Simulation summary

Calculations on Sc4Rh2PtGa (R-3m) with r2SCAN meta-GGA yield a bulk modulus of 131 GPa. In experiments on ScPO4 (tetragonal, I41/amd), the density is 3.7 g/cm³. Calculations on ScPO₄ (Cmcm) with r2SCAN meta-GGA yield a shear modulus of 65.3 GPa, a Young's modulus of 161 GPa, a Poisson ratio of 0.24, a density of 3.29 g/cm³, a hydrostatic bulk modulus of 95.7 GPa and a universal anisotropy index of 0.57. Calculations on NaBi2US6 (R3) with r2SCAN+rVV10 yield a mean electron effective mass of 7.50 electron masses. Calculations on Cs2KF4 (I4/mmm) with r2SCAN meta-GGA yield a volume of 24.8 Å³ per atom.